Formula  Symmetry  System  Functional  Remark  Result
wurtzite ZnO  P63mc  Ag on Zn's site next to N on O's site, charge -1, spin 1/2, about C3v symmetry, nucleus: Zn with 4 O at 1.97 to 2.01 Å, 2.96 Å from the atom with the most spin  PBEsol on HSE06 geometries  -  quadrupole coupling constant of ⁶⁷Zn 6.44 MHz; spin density integrated over the atom's Voronoi cell 0.005 electrons
AlSb  F-43m, cubic  Sb-site Te at the 30° Al-core Shockley partial, Burgers vector 1/6⟨112⟩, line along ⟨110⟩, glide plane (111), core structure: glide set, with its core atoms paired along the line, one defect per 17.5 Å of line  HSE06 on r2SCAN geometries  the same calculation in r2SCAN missed its lab check in Si; includes the potential of a charged line, which depends on the cell  binding energy to the dislocation (positive = attractive) at a Fermi level 0.28 eV above the VBM 0.35 eV; binding energy to the dislocation (positive = attractive) at a Fermi level 1.35 eV above the VBM 0.35 eV